{"compound": "C9H20Cl2O4Ti", "space_group": "P-1, #2", "method": "r2SCAN+rVV10", "number of 2p electrons per oxygen atom in filled states": 4.7, "occupied O 2p band center relative to the valence band maximum [eV]": -3.57, "number of 3p electrons per chlorine atom in filled states": 5.5, "occupied Cl 3p band center relative to the valence band maximum [eV]": -1.38}
{"compound": "Al4Ni4Ca3", "space_group": "I-43m, #217", "method": "r²SCAN", "number of 3d electrons per nickel atom in filled states": 8.9, "occupied Ni 3d band centre relative to EF [eV]": -2.02, "number of 3p electrons per aluminum atom in filled states": 2.7, "occupied Al 3p band centre relative to EF [eV]": -2.31}
{"compound": "LaNiRhSnP", "space_group": "P4/nmm", "method": "r²SCAN", "number of 3p electrons per phosphorus atom in filled states": 3.8, "occupied P 3p band centre relative to EF [eV]": -4.15}
{"compound": "RuNi5V2", "space_group": "Pbam, #55", "method": "r²SCAN", "number of 3d electrons per vanadium atom in filled states": 3.9, "occupied V 3d band centre relative to EF [eV]": -2.95, "number of 3d electrons per nickel atom in filled states": 8.8, "occupied Ni 3d band centre relative to EF [eV]": -2.48, "number of 4d electrons per ruthenium atom in filled states": 7.4, "occupied Ru 4d band centre relative to EF [eV]": -3.45}
{"compound": "Na4GeO4", "space_group": "P-1", "method": "r²SCAN", "number of 4s electrons per germanium atom in filled states": 0.5, "occupied Ge 4s band center relative to the valence band maximum [eV]": -5.66, "number of 4p electrons per germanium atom in filled states": 1.0, "occupied Ge 4p band center relative to the valence band maximum [eV]": -2.84, "number of 2p electrons per oxygen atom in filled states": 5.2, "occupied O 2p band center relative to the valence band maximum [eV]": -1.18}
{"compound": "Ti2MnSr3O9", "space_group": "P-3m1, #164", "method": "r2SCAN+U", "number of 3d electrons per manganese atom in filled states": 4.8, "occupied Mn 3d band center relative to the valence band maximum [eV]": -4.10, "number of 3d electrons per titanium atom in filled states": 2.0, "occupied Ti 3d band center relative to the valence band maximum [eV]": -3.43, "number of 2p electrons per oxygen atom in filled states": 5.1, "occupied O 2p band center relative to the valence band maximum [eV]": -2.36}
{"compound": "TiErGe", "space_group": "P4/nmm, #129", "method": "r²SCAN", "number of 4p electrons per germanium atom in filled states": 3.3, "occupied Ge 4p band centre relative to EF [eV]": -2.50}
{"compound": "Ac2O6S", "space_group": "C2/c, #15", "method": "r²SCAN", "number of 2p electrons per oxygen atom in filled states": 4.8, "occupied O 2p band center relative to the valence band maximum [eV]": -2.61}